Simulation summary

PBE0 predicts that calcium arsenide (Ca3As2) [P-3m1, #164] has a computed direct gap Eg,dir of 2.498 eV. DFT (r2SCAN) predicts that barium zinc germanide (Ba2ZnGe) [R3m, #160] has an E_form of -0.5 eV atom⁻¹. DFT (r2SCAN) gives Fe3MgSn2 intermetallic [P6/mmm, #191] a net magnetic moment μ of 1.1 Bohr magnetons per atom. DFT-PBEsol gives CuAlSTe [Cc, #9] (+2% biaxial strain parallel to (001)) (remark: doubtful) a mean electronic dielectric constant ε∞ of 8.848 and a direction-averaged n(0) of 2.975. DFT (r2SCAN) gives RbScC2S6 [R-3, #148] a computed VBM–CBM gap of 1.2 eV. DFT (r2SCAN) predicts that AcCuSO6 [P312] (remark: doubtful) has a directionally averaged hole effective mass (harmonic mean) of 5.841 m₀. PBEsol+D3(BJ) gives RbNaZnO2 [C2/c] an E_form of -1.5 eV atom⁻¹. DFT (r2SCAN) predicts that SnGe4Si [Imm2, #44] (P = 1.5 GPa) has a lowest optical phonon frequency at Γ (imaginary shown as negative) of 63.40 1/cm. PET-MAD-S 1.6 (machine-learned potential) gives scandium indium aluminum nitride (ScInAl2N4) [P-4m2, #115] (-2.4% biaxial strain parallel to (100)) an E_strain of 16.14 meV atom⁻¹ and a mean in-plane normal stress in the tension-positive convention of -8.635 GPa. B3PW91 gives Ag2BaGeCl6 [R3, #146] a computed VBM–CBM gap of 4.6 eV. DFT (r2SCAN) gives PtIn intermetallic [P6_3/mmc, #194] a ρ(300 K) of 6 micro-ohm cm. SCAN+rVV10 gives cesium cadmium selenide (Cs2CdSe2) [Ibam, #72] an E_form of -1.2 eV atom⁻¹. SCAN predicts that LaPdGa3 intermetallic [I4mm, #107] (remark: doubtful: it includes the strain energy of another functional's geometry) has an E_form of -0.9 eV atom⁻¹. r2SCAN+D3(BJ) gives Hf2TiSeS5 [Cm, #8] (remark: doubtful: the cell and its end members may not have kept one structure) an E_mix (ref. Hf2TiS6 and Hf2TiSe6, both C2/m) of 3.327 meV atom⁻¹. DFT (r2SCAN) predicts that zeta′-Au5Sn (P = 20 GPa) has a DOS near EF (about ±0.2 eV) of 0.235 states/eV per atom. PET-OMAD-S (machine-learned potential) gives La2Ru2GeSi [P4mm] (at 4 GPa) a mean atomic volume of 20 Å3/atom. DFT-PBEsol predicts that ScAlPAs [R3m] (-1% biaxial strain in the (11-20) plane) (remark: without LO-TO splitting) has an ω_max(Γ) of 420 1/cm. DFT-PBEsol gives AgMnInTe3 [P1] (-1.5% biaxial strain in the (100) plane) a mean atomic volume of 31 Å3/atom. DFT (LDA) gives Ta3Mn intermetallic [Cmmm, #65] (at the lattice parameters of W3Mn) a DOS near EF (about ±0.2 eV) of 0.892 states/eV per atom and a Fermi velocity averaged over the Fermi surface of 4.221 10⁵ m/s. SevenNet-0 (machine-learned potential) gives MgZrPdAg intermetallic [F-43m, #216] a B0 of 109 GPa. DFT-PBEsol predicts that InGaAsSb [Pmm2, #25] has a mean atomic volume of 28 Å3/atom. DFT (r2SCAN) predicts that Cu2CdGeSSe3 [Cm, #8] (P = 4 GPa) has a mean atomic volume of 21 Å3/atom. PBEsol+SOC gives iron nitride (FeN) [I4/mmm, #139] a net magnetic moment μ of 0.0 Bohr magnetons per atom. DFT-PBEsol predicts that strontium titanium fluoride (SrTiF6) [R-3m, #166] (-1.5% biaxial strain parallel to (0001)) (remark: without LO-TO splitting) has an ω_max(Γ) of 628 1/cm. r2SCAN+D3(BJ)-ATM predicts that cesium cadmium telluride (Cs2CdTe2) [Ibam, #72] (remark: doubtful: it includes the strain energy of another functional's geometry) has an E_form of -1.1 eV atom⁻¹. PET-MAD-S 1.6+D3(BJ) (machine-learned potential) predicts that orthorhombic SiSe2 [Ibam, #72] (P = 2 GPa) has a κl,avg (300 K) of 5.117 W/m·K and an average lattice thermal conductivity of the isotopically pure crystal at 300 K of 5.311 W/m·K. PET-MAD-S 1.6 (machine-learned potential) gives Sr3Hf3Sb2P4 [P-1, #2] a B0 of 69 GPa. DFT-PBEsol gives SnGe5SiC [Pm, #6] a mean atomic volume of 21 Å3/atom. DFT (LDA) predicts that MgHgSe2 [I-42d] (+2% uniaxial strain along [001]) has a lowest optical phonon frequency at Γ (imaginary shown as negative) of 19.20 1/cm. DFT (r2SCAN) gives MgHgSiGeP4 [I-4, #82] an E_form of -0.3 eV atom⁻¹. DFT (r2SCAN) predicts that V2Pt3Zn [P4/mmm] has a DOS near EF (about ±0.2 eV) of 0.569 states/eV per atom. AK13 predicts that Na2GaF5 [P4/mmm] has an electron effective mass m* of 1.10 m₀.